Simulation summary

## AgLi (space group P4/mmm)
PET-OMat-S (machine-learned potential) results
elastic constant C44: 27.50 GPa
Poisson's ratio (Hill average): 0.363

## TiNb4VN6 (space group Pmm2), at 8 GPa
r2SCAN results
volume: 10.0 Å³/atom

## CdSiN2 (space group P3m1)
PBEsol results
bulk modulus: 152 GPa

## sodium rhenium oxide (NaReO₄) (space group I4₁/a)
PBE results
shear modulus (Hill average): 8.91 GPa
Young's modulus (Hill average): 23.71 GPa
elastic constant C11: 40.74 GPa
elastic constant C12: 6.60 GPa
elastic constant C13: 19.63 GPa